First-principles data

Zn$_{3}$NiMg$_{4}$ (P4/mmm) by DFT-r2SCAN => resistivity times mean free path along worst axis 13.1 ×10⁻¹⁶ Ω m²
CoZn (P4/nmm) by DFT-r2SCAN => quadrupole coupling size (Zn) 0.869 MHz, highest NQR line (Zn) 0.261 MHz
K2CaCl4 (Pbam) by r2SCAN+rVV10 => nearest neighbours (Ca–Cl) 2.68 Å, nearest neighbours (K–Cl) 3.06 Å
Ca6VO8 (I4/mmm) by DFT-HSE06 => sizes of the largest moments within atomic spheres (V) 0.82 μB
BaLa2Ni (R3m) by DFT-r2SCAN => electrons per atom (filled shells, Ni 3d) 8.8, band centre from the Fermi level (filled shells, Ni 3d) -2.44 eV
Sb (antimony) (Cmce) by r2SCAN+rVV10 => bulk modulus 25 GPa; vs expt.: Sb (trigonal, R-3m): bulk modulus 42 GPa
InTl$_{2}$SbBr$_{6}$ (R3) by r2SCAN+rVV10 => energy above hull 123 meV/atom, cohesive energy 2.67 eV/atom, density 5.46 g/cm³, formation energy with spin-orbit coupling -0.724 eV/atom
C20H28Br2N8 (P-1) by r2SCAN+rVV10 => electrons per atom (filled shells, Br 4p) 5.1, band centre from the valence band top (filled shells, Br 4p) -1.92 eV
AlHf$_{4}$Si (I422) by DFT-r2SCAN => nearest neighbours (Al–Si) 2.61 Å, nearest neighbours (Hf–Al) 2.84 Å
LaMg3Cu8 (R3m) by DFT-r2SCAN => nearest neighbours (Cu–Cu) 2.48 Å, nearest neighbours (Mg–Cu) 2.81 Å, nearest neighbours (La–Cu) 2.96 Å
BiLa$_{2}$O$_{5}$ (C2) by DFT-r2SCAN => elastic constant (C11) 186 GPa, elastic constant (C12) 58.5 GPa, elastic constant (C13) 56.8 GPa, elastic constant (C22) 129 GPa, elastic constant (C23) 57.1 GPa, elastic constant (C33) 197 GPa
Cs2KAg2Br7 (I4/mmm) by r2SCAN+rVV10 => electrons per atom (filled shells, Cs 5p) 6.0, band centre from the Fermi level (filled shells, Cs 5p) -7.26 eV, electrons per atom (filled shells, K 3p) 6.0, band centre from the Fermi level (filled shells, K 3p) -12.90 eV, electrons per atom (filled shells, Ag 4d) 9.6, band centre from the Fermi level (filled shells, Ag 4d) -3.77 eV
MoO$_{3}$ (molybdenum trioxide) (P-1) by DFT-r2SCAN => mean Bader charge (Mo) 2.87 e, mean Bader charge (O) -0.96 e
In$_{2}$BF$_{5}$ (Cm) by DFT-r2SCAN => r2SCAN gap without the coupling 1.16 eV
Zn$_{2}$CuRh$_{5}$B$_{2}$ (P4/mbm) by DFT-r2SCAN => energy of formation -0.35 eV/atom
Ag$_{16}$Ca$_{6}$P (Im-3m) by DFT-r2SCAN => states at the Fermi level 0.39 per eV per atom